Computed values

## I-adsorbed Si(100) (θ = 10.2 I/nm², clean starting surface: p(2×2), buckled dimers), reaction HI(g) → I(surface) + 1/2 H2(g), A = 1.18 nm² per surface cell
HSE06//r2SCAN+rVV10 results
remark: r2SCAN+rVV10 missed its lab check on metals; a rebuilt layer, which a real surface needn't reach
integral reaction energy at this coverage, averaged from zero coverage: -0.96 eV

## Cl-covered GaAs(110) at a coverage of 13.3 Cl atoms/nm², starting from the clean surface, reaction HCl(g) → Cl(surface) + 1/2 H2(g), A = 1.35 nm² per surface cell
rev-vdW-DF2//r2SCAN+rVV10 results
remark: r2SCAN+rVV10 missed its lab check on metals; a rebuilt layer, which a real surface needn't reach
integral reaction energy at this coverage, averaged from zero coverage: -0.66 eV

## Br-substituted hydroxylated α-Al₂O₃(0001), initially 15.3 bridging OH per nm², with 10.2 per nm² of them replaced by Br, reaction OH(surface) + HBr(g) → Br(surface) + H2O(g), A = 1.37 nm² per surface cell
rev-vdW-DF2//r2SCAN+rVV10 results
remark: not checked against measurements; a rebuilt layer, which a real surface needn't reach
integral reaction energy at this coverage, averaged from zero coverage: 0.39 eV
mean ΔE_rxn from 5.1 nm⁻² up to this coverage: 0.44 eV

## 4H-SiC(0001̄) with one H on each top C atom, after adsorbing 3.1 HF per nm², reaction HF(g) → HF(surface, split or whole), A = 0.98 nm² per surface cell
RPBE//r2SCAN+rVV10 results
remark: r2SCAN+rVV10 missed its lab check on metals; a rebuilt layer, which a real surface needn't reach; on the hexagonally stacked one of this polytype's two terraces
integral reaction energy at this coverage, averaged from zero coverage: -0.86 eV
mean ΔE_rxn from 2.0 nm⁻² up to this coverage: -1.54 eV

## Cl-terminated Ge(111) (one Cl per top Ge) with 21.7 O per nm² adsorbed, reaction 1/2 O2(g) → O(surface), A = 1.25 nm² per surface cell
rev-vdW-DF2//r2SCAN+rVV10 results
remark: r2SCAN+rVV10 missed its lab check on metals; a rebuilt layer, which a real surface needn't reach
integral reaction energy at this coverage, averaged from zero coverage: -2.37 eV
mean ΔE_rxn from 14.4 nm⁻² up to this coverage: -2.56 eV

## reorganized amorphous SiO₂ surface with free OH sites after HF adsorption to a coverage of 0.7 nm⁻², reaction HF(g) → HF(surface, split or whole), A = 1.45 nm² per surface cell
HSE06//r2SCAN+rVV10 results
remark: not checked against measurements; a rebuilt layer, which a real surface needn't reach; its edge-sharing tetrahedra may be unusually reactive; one patch of a glass that a learned potential made
integral reaction energy at this coverage, averaged from zero coverage: -2.54 eV

## GaN(0001) surface with 3/4 ML NH₂ and 1/4 ML NH₃ atop Ga, after substitution of Br for 1.0 NH₂ per nm², reaction NH2(surface) + HBr(g) → Br(surface) + NH3(g), A = 1.05 nm² per surface cell
r2SCAN+rVV10 results
remark: not checked against measurements; the polar slab has an unscreened field
integral reaction energy at this coverage, averaged from zero coverage: -1.29 eV

## rearranged form of bare C54-TiSi2(001), after adsorbing 23.0 F per nm², reaction HF(g) → F(surface) + 1/2 H2(g), 1.57 nm² cell
RPBE//r2SCAN+rVV10 results
remark: not checked against measurements; a rebuilt layer, which a real surface needn't reach; r2SCAN+rVV10's magnetism here may be an artefact
integral reaction energy at this coverage, averaged from zero coverage: -1.02 eV

## clean anatase TiO₂(001) with 3.1 O/nm² exchanged for S, reaction O(surface) + H2S(g) → S(surface) + H2O(g), A = 1.28 nm² per surface cell
rev-vdW-DF2//r2SCAN+rVV10 results
remark: not checked against measurements; the starting surface has a lower form
mean ΔE_rxn from 1.6 nm⁻² up to this coverage: -0.30 eV

## Pd(111) surface carrying 22.9 adsorbed fluorine atoms per nm², with no termination before adsorption, reaction HF(g) → F(surface) + 1/2 H2(g), A = 0.79 nm² per surface cell
r2SCAN+rVV10 results
remark: this method missed its lab check; a rebuilt layer, which a real surface needn't reach; r2SCAN+rVV10's magnetism here may be an artefact
integral reaction energy at this coverage, averaged from zero coverage: 0.67 eV

## AlN(0001), with three F for every four top Al atoms, after adsorbing 2.0 HF per nm², reaction HF(g) → HF(surface, split or whole), 1.00 nm² cell
rev-vdW-DF2//r2SCAN+rVV10 results
remark: not checked against measurements; a rebuilt layer, which a real surface needn't reach; the polar slab has an unscreened field
integral reaction energy at this coverage, averaged from zero coverage: -1.85 eV
mean ΔE_rxn from 1.0 nm⁻² up to this coverage: -2.19 eV

## diamond(111), with one H on each top C atom, after replacing 1.1 H per nm² by F, reaction H(surface) + 1/2 F2(g) → F(surface) + 1/2 H2(g), A = 0.88 nm² per surface cell
r2SCAN+rVV10 results
remark: this method missed its lab check on metals
integral reaction energy at this coverage, averaged from zero coverage: -2.20 eV

## Cl-covered ZrN(100) at a coverage of 2.4 Cl atoms/nm², starting from the clean surface, reaction HCl(g) → Cl(surface) + 1/2 H2(g), A = 0.84 nm² per surface cell
RPBE//r2SCAN+rVV10 results
remark: not checked against measurements
integral reaction energy at this coverage, averaged from zero coverage: -1.92 eV

## Rh(111) surface carrying 1.3 adsorbed nitrogen atoms per nm², with no termination before adsorption, reaction 1/2 N2(g) → N(surface), A = 0.75 nm² per surface cell
rev-vdW-DF2//r2SCAN+rVV10 results
remark: r2SCAN+rVV10 missed its lab check; its electronic state is in doubt; r2SCAN+rVV10's magnetism here may be an artefact
integral reaction energy at this coverage, averaged from zero coverage: -0.49 eV

## Ir(100) surface carrying 10.2 adsorbed sulfur atoms per nm², with no termination before adsorption, reaction H2S(g) → S(surface) + H2(g), A = 1.18 nm² per surface cell
rev-vdW-DF2//r2SCAN+rVV10 results
remark: r2SCAN+rVV10 missed its lab check
integral reaction energy at this coverage, averaged from zero coverage: -1.67 eV

## Ru(101̄0) surface carrying 13.1 adsorbed iodine atoms per nm², with no termination before adsorption, reaction 1/2 I2(g) → I(surface), A = 0.92 nm² per surface cell
rev-vdW-DF2//r2SCAN+rVV10 results
remark: r2SCAN+rVV10 missed its lab check; a rebuilt layer, which a real surface needn't reach; its electronic state is in doubt; r2SCAN+rVV10's magnetism here may be an artefact
integral reaction energy at this coverage, averaged from zero coverage: -1.21 eV
mean ΔE_rxn from 8.7 nm⁻² up to this coverage: 0.24 eV

## rearranged form of bare β-Si3N4(0001), after adsorbing 12.0 Cl per nm², reaction 1/2 Cl2(g) → Cl(surface), 1.50 nm² cell
RPBE//r2SCAN+rVV10 results
remark: not checked against measurements; a rebuilt layer, which a real surface needn't reach; its edge-sharing tetrahedra may be unusually reactive
integral reaction energy at this coverage, averaged from zero coverage: -1.20 eV
mean ΔE_rxn from 9.3 nm⁻² up to this coverage: -1.08 eV

## initially bare TiN(100), after adsorbing 11.2 I per nm², reaction I(g) → I(surface), 0.71 nm² cell
RPBE//r2SCAN+rVV10 results
remark: not checked against measurements; a rebuilt layer, which a real surface needn't reach
integral reaction energy at this coverage, averaged from zero coverage: -1.42 eV

## Au(100) surface carrying 0.7 adsorbed iodine atoms per nm², with no termination before adsorption, reaction I(g) → I(surface), A = 1.34 nm² per surface cell
RPBE//r2SCAN+rVV10 results
remark: r2SCAN+rVV10 missed its lab check
integral reaction energy at this coverage, averaged from zero coverage: -1.75 eV

## initially bare InP(110), after adsorbing 12.2 O per nm², reaction O(g) → O(surface), 1.47 nm² cell
RPBE//r2SCAN+rVV10 results
remark: r2SCAN+rVV10 missed its lab check on metals; a rebuilt layer, which a real surface needn't reach
integral reaction energy at this coverage, averaged from zero coverage: -5.50 eV

## initially bare cubic TaN(100), after adsorbing 2.6 H per nm², reaction H(g) → H(surface), 0.77 nm² cell
RPBE//r2SCAN+rVV10 results
remark: not checked against measurements; r2SCAN+rVV10's magnetism here may be an artefact; the starting surface has a lower form
integral reaction energy at this coverage, averaged from zero coverage: -2.52 eV

## Nb(110) surface carrying 19.6 adsorbed sulfur atoms per nm², with no termination before adsorption, reaction S(g) → S(surface), A = 0.92 nm² per surface cell
rev-vdW-DF2//r2SCAN+rVV10 results
remark: r2SCAN+rVV10 missed its lab check; a rebuilt layer, which a real surface needn't reach
integral reaction energy at this coverage, averaged from zero coverage: -5.58 eV

## clean hexagonal La₂O₃(0001) after uptake of 1.7 HBr/nm², reaction HBr(g) → HBr(surface, split or whole), A = 1.20 nm² per surface cell
r2SCAN+rVV10 results
remark: not checked against measurements
integral reaction energy at this coverage, averaged from zero coverage: -2.22 eV
mean ΔE_rxn from 0.8 nm⁻² up to this coverage: -2.34 eV

## reconstructed hydroxylated tetragonal SrTiO₃(001) with SrO termination, μ2-OH bridging two Sr plus lattice OH, after substitution of 5.0 OH/nm² by Cl, reaction OH(surface) + HCl(g) → Cl(surface) + H2O(g), A = 1.21 nm² per surface cell
HSE06//r2SCAN+rVV10 results
remark: not checked against measurements; a rebuilt layer, which a real surface needn't reach
integral reaction energy at this coverage, averaged from zero coverage: -0.82 eV
mean ΔE_rxn from 3.3 nm⁻² up to this coverage: -0.49 eV